DFT results

Compound	Space group	Method	dip position in the reflection spectrum [nm]	R at the reflectance dip [%]
orthorhombic V$_4$Mo$_3$Rh intermetallic	#47	r²SCAN	400	58